Within r2SCAN+rVV10, orthorhombic cesium gold bismuth phosphide Cs4Au2BiP (space group Amm2) is found to have an E_form of -0.56 eV/atom.
Within r2SCAN shifted to the HSE06 gap, hexagonal barium zinc orthosilicate (BaZnSiO4) (space group P63) is found to have an absorption threshold for vertical transitions at α = 1 μm⁻¹ of 5.95 eV, a theoretical blueshift of the absorption onset from the bandgap of 0.49 eV, an absorption threshold for vertical transitions at α = 10 μm⁻¹ of 6.93 eV, an α_direct at λ = 589 nm of 0.00 per μm and an ideal PCE at 0.5 μm absorber thickness (direct transitions only) of 0.0 %.
CsAlSnF6 (space group Cm) was studied in r²SCAN, where its theoretical Eg (direct) equals 5.53 eV and its theoretical band gap including spin-orbit coupling equals 4.93 eV.
Within r²SCAN, La2PoO2 (space group I4/mmm) is found to have a La 5d PDOS per atom integrated over occupied states of 1.3, a DOS-weighted average of E − E_VBM over occupied La 5d states of -3.55 eV, a La 4f PDOS per atom integrated over occupied states of 0.2, a DOS-weighted average of E − E_VBM over occupied La 4f states of -2.87 eV, a Po 6p PDOS per atom integrated over occupied states of 4.6 and a DOS-weighted average of E − E_VBM over occupied Po 6p states of -1.58 eV.
Ba2MnSi2O7 (space group P42/mnm) was studied in r2SCAN+U, where its average partial charge on barium by Bader partitioning equals 1.65 e, its average partial charge on manganese by Bader partitioning equals 1.51 e, its average partial charge on silicon by Bader partitioning equals 3.30 e and its average partial charge on oxygen by Bader partitioning equals -1.63 e.
YSc2Zn9 (space group R-3m) was studied in r²SCAN, where its bulk modulus equals 92 GPa.
trigonal CaBr2·6H2O (space group P321) was studied in r2SCAN+rVV10, where its average electron effective mass equals 0.42 m₀.
Within r²SCAN, trigonal potassium hexafluororhodate(IV) (K2RhF6) (space group P-3m1) is found to have an E_form of -2.46 eV/atom.
Within HSE, orthorhombic calcium nickel silicide Ca2Ni2Si (space group Immm) is found to have a theoretical Eg of 0.00 eV.
trigonal potassium lithium manganese hydride K2LiMnH6 (space group P-3m1) was studied in r²SCAN, where its average electron effective mass equals 1.70 m₀.
tetragonal cerium ruthenium boride CeRu4B4 (space group I41/acd) was studied in r²SCAN, where its density of states at the Fermi level equals 0.13 per eV per atom.
Ag4CuF6 (space group P4/mnc) was studied in r2SCAN+U, where its zz component of the Ag electric-field-gradient tensor in its principal axis system equals -4.06 ×10²¹ V/m², its EFG asymmetry (Ag) equals 0.14, its zz component of the Cu electric-field-gradient tensor in its principal axis system equals 24.4 ×10²¹ V/m², its EFG asymmetry (Cu) equals 0.00, its magnitude of the Cu quadrupole coupling constant equals 130 MHz and its highest nuclear quadrupole resonance frequency of copper equals 64.8 MHz.